Computed values

According to r²SCAN, the (311) face of GaLa3 in No. 221 has a surface energy of 0.85 J m⁻².
At the r²SCAN level, La2Si3O9 in No. 2 shows a ΔH_f of -3.25 eV per atom.
At the r²SCAN+rVV10 level, DyNdTe2 in No. 160 (remark: 4f moments left out) shows a net spin moment of 0.00 μB per atom.
According to r²SCAN, Ni6NbZr in No. 25 has a calculated density of 8.94 g/cm³, an E_compound − E_competing phases of 29 meV/atom, an E_coh of 5.34 eV per atom and a N(E_F) of 0.57 per eV per atom.
According to r²SCAN, GaIrHf in No. 189 has a B_0 of 188 GPa.
At the r²SCAN+U+rVV10 (on a learned potential's structures, which DFT didn't relax again where its forces were small, with any size correction from that potential's own relaxations) level, nickel orthosilicate (Ni2SiO4) in No. 227 (ion: O, by: vacancy, directions: 1) (remark: here with no correction for the supercell's size) shows a diffusion barrier of oxygen vacancies along the easiest route of 1.69 eV.
According to r²SCAN, the (11-26) face of zinc hexafluorotitanate (ZnTiF6) in No. 148 has a surface energy of 0.49 J m⁻².
At the r²SCAN level, the (123) face of Zn11Mg3 in No. 71 (remark: on (123), next to Zn) shows an activation barrier E_a for dissociative adsorption of CH4(g) calculated with the r2SCAN functional of 1.789 eV and an energy of the CH4 dissociation transition state with the r2SCAN functional of 1.79 eV.
At the HSE level, Ti3Bi2La2O12 in No. 41 shows a calculated smallest direct gap of 3.55 eV and a bandgap calculated with spin–orbit coupling (SOC) of 3.50 eV.
According to r²SCAN, the (001) face of InNiHo2 in No. 123 (NM calculation) has a surface energy of 1.27 J m⁻².
At the r²SCAN level, the (102) face of Ta5GeSi2 in No. 140 shows a surface energy of 2.58 J m⁻².
At the GGA-PBEsol level, SnPd6Sb in No. 123 shows a G-modulus of 61 GPa and a modulus of elasticity in tension of 165 GPa.
According to r²SCAN+rVV10, CdAg2GeTe3Se in No. 1 has a calculated density of 5.95 g/cm³, an E_compound − E_competing phases of 20 meV/atom and an E_coh of 2.95 eV per atom.
At the r²SCAN level, SrP3 in No. 12 shows a hydrogenic donor binding energy of 31.5 meV, a donor Bohr radius of 16.0 Å and a static relative permittivity ε_r screening a point charge of 14.2.
At the r²SCAN+rVV10 level, TaZrSe4 in No. 10 shows a net spin moment of 0.00 μB per atom.
At the r²SCAN level, the (221) face of AlPt2Mg in No. 225 shows a work function φ of 4.24 eV.